DFT results

CsCl-type LaMg, (210) surface by DFT-PBE → vacuum work function 3.04 eV
Ir3Si (I4/mcm), (103) surface by DFT-r2SCAN → vacuum work function 5.03 eV